Calculated properties

RPBE ΔSCF on r2SCAN+rVV10 geometries run on Co(0001) (clean surface), surface Co atom (bonded to H and 9 Co; level with the adsorbate-free surface's top heavy atom; one of 3 alike) beside reacted AlHMe2 (split into CH3Al (on Co), H (on Co) and CH3 (on Co)), coverage 1.19 × 10¹⁴ cm⁻² (remark: its lab check passed, but had no case like this; other products may be lower; about the mean of a spin-split line) finished: core-level Co 2p3/2 binding-energy shift (relative to the substrate's own line) = -0.13 eV